DFT results

[DFT-HSE06] ordered Na₁.₅Li₀.₅MnBr₂Cl₂ (space group No. 6): G_VRH = 9.17 GPa, E_VRH = 23.17 GPa, maximum local spin moment = 4.634 μ_B, alloy formation enthalpy from the Pmm2 parent compounds Li₂MnBr₂Cl₂ and Na₂MnBr₂Cl₂ = 3.163 meV/atom, polycrystalline Poisson's ratio ν (Hill average) = 0.264, longitudinal sound speed in the polycrystalline material = 3.110 km/s